Simulation summary

Formula & Symmetry & System & Functional & Electron affinity [eV] \\
\hline
strontium pyrotantalate & Cmc2$_1$, orthorhombic & (010) surface, Sr termination above O, from the bulk band edges & r²SCAN & 3.2 \\
magnesium amidoborane monoammoniate & P2$_1$/c, monoclinic & (110) surface, half a layer of H termination above half a layer of H, HB, 2 H (out of H$_2$B), half a layer of N$_2$H$_4$, half a layer of H, half a layer of N$_2$H$_4$, B (out of H$_2$B), half a layer of H, 2 H, 2 H, MgN$_2$, half a layer of H and MgH$_2$, from the bulk band edges & HSE & 0.8 \\